{"formula": "AuCuTl₂Cl₆", "sg": "I4/mmm, No. 139", "xc": "r²SCAN+rVV10", "Bader volume averaged over Tl sites [Å3]": 31.3, "Bader volume averaged over Cu sites [Å3]": 10.8, "Bader volume averaged over Au sites [Å3]": 18.2, "Bader volume averaged over Cl sites [Å3]": 26.1}
{"formula": "Ru₂ScBa₃O₉", "sg": "P3̄m1, No. 164", "xc": "r2SCAN", "Bader volume averaged over Ba sites [Å3]": 20.9, "Bader volume averaged over Sc sites [Å3]": 8.2, "Bader volume averaged over Ru sites [Å3]": 10.1, "Bader volume averaged over O sites [Å3]": 12.0}
{"formula": "BiAu₈Sr₂", "sg": "C2/m, No. 12", "xc": "r2SCAN", "Bader volume averaged over Sr sites [Å3]": 17.6, "Bader volume averaged over Au sites [Å3]": 23.5, "Bader volume averaged over Bi sites [Å3]": 22.7}
{"formula": "C₁₃H₁₆N₂O₂S", "sg": "P1̄, No. 2", "xc": "r²SCAN+rVV10", "Bader volume averaged over C sites [Å3]": 9.1, "Bader volume averaged over H sites [Å3]": 6.1, "Bader volume averaged over O sites [Å3]": 17.4, "Bader volume averaged over N sites [Å3]": 13.1, "Bader volume averaged over S sites [Å3]": 30.3}
{"formula": "V₂AcSr₃O₈", "sg": "C2, No. 5", "xc": "r²SCAN+U", "Bader volume averaged over Sr sites [Å3]": 16.1, "Bader volume averaged over Ac sites [Å3]": 20.8, "Bader volume averaged over V sites [Å3]": 7.1, "Bader volume averaged over O sites [Å3]": 13.4}
{"formula": "WBaN₃", "sg": "C2, No. 5", "xc": "r2SCAN", "Bader volume averaged over Ba sites [Å3]": 26.3, "Bader volume averaged over W sites [Å3]": 13.6, "Bader volume averaged over N sites [Å3]": 17.3}
{"formula": "Sn₇Co₃", "sg": "Im3̄m, No. 229", "xc": "r2SCAN", "Bader volume averaged over Co sites [Å3]": 14.5, "Bader volume averaged over Sn sites [Å3]": 21.3}
{"formula": "Fe₂CoTlCl₈", "sg": "P1̄, No. 2", "xc": "r²SCAN+U+rVV10", "Bader volume averaged over Tl sites [Å3]": 32.5, "Bader volume averaged over Co sites [Å3]": 10.4, "Bader volume averaged over Fe sites [Å3]": 12.1, "Bader volume averaged over Cl sites [Å3]": 29.3}
{"formula": "K2TlNpCl6", "sg": "P21/c", "xc": "r²SCAN+U", "Bader volume averaged over K sites [Å3]": 22.7, "Bader volume averaged over Tl sites [Å3]": 32.8, "Bader volume averaged over Np sites [Å3]": 21.1, "Bader volume averaged over Cl sites [Å3]": 37.2}
{"formula": "RbK2CeBr6", "sg": "P21/c", "xc": "r²SCAN+U", "Bader volume averaged over Rb sites [Å3]": 29.2, "Bader volume averaged over K sites [Å3]": 23.4, "Bader volume averaged over Ce sites [Å3]": 21.0, "Bader volume averaged over Br sites [Å3]": 46.2}
{"formula": "In₂Cu₂La", "sg": "C2/m, No. 12", "xc": "r2SCAN", "Bader volume averaged over La sites [Å3]": 24.0, "Bader volume averaged over Cu sites [Å3]": 17.0, "Bader volume averaged over In sites [Å3]": 25.1}
{"formula": "CrAu4", "sg": "I4/m", "xc": "r2SCAN", "Bader volume averaged over Cr sites [Å3]": 11.2, "Bader volume averaged over Au sites [Å3]": 18.5}
{"formula": "Ti₄C₂ON", "sg": "P2/m, No. 10", "xc": "r2SCAN", "Bader volume averaged over Ti sites [Å3]": 7.9, "Bader volume averaged over C sites [Å3]": 12.2, "Bader volume averaged over O sites [Å3]": 11.0, "Bader volume averaged over N sites [Å3]": 11.9}
{"formula": "PuTlF₄", "sg": "P4/mmm, No. 123", "xc": "r²SCAN+U", "Bader volume averaged over Tl sites [Å3]": 29.0, "Bader volume averaged over Pu sites [Å3]": 18.1, "Bader volume averaged over F sites [Å3]": 14.6}
{"formula": "Ga₄PdNiSc₂", "sg": "Amm2, No. 38", "xc": "r2SCAN", "Bader volume averaged over Sc sites [Å3]": 11.4, "Bader volume averaged over Ni sites [Å3]": 16.2, "Bader volume averaged over Pd sites [Å3]": 20.8, "Bader volume averaged over Ga sites [Å3]": 17.2}
{"formula": "PtSc7Br12", "sg": "R-3", "xc": "r²SCAN+rVV10", "Bader volume averaged over Pt sites [Å3]": 34.3, "Bader volume averaged over Sc sites [Å3]": 11.4, "Bader volume averaged over Br sites [Å3]": 34.7}